wurtzite AlN (space group P63mc, No. 186), Be_Al-Ti_Al associate, charge +1, spin 1/2, about Cs symmetry, nucleus: Al with 4 N at 1.87 to 1.89 Å, 1.89 Å from the atom with the most spin
functional: r2SCAN on HSE06 geometries
aluminum-27 nuclear quadrupole coupling eQV_zz/h: 4.21 MHz
Voronoi spin population of the atom: -0.003 electrons

α-Al2O3, vanadium substitutional on aluminum, charge +1, spin 1/2, about C1 symmetry, nucleus: Al with 6 O at 1.83 to 2.00 Å, 2.83 Å from the atom with the most spin
functional: r2SCAN on HSE06 geometries
remark: the sign means little, as η is near 1
aluminum-27 nuclear quadrupole coupling eQV_zz/h: -1.95 MHz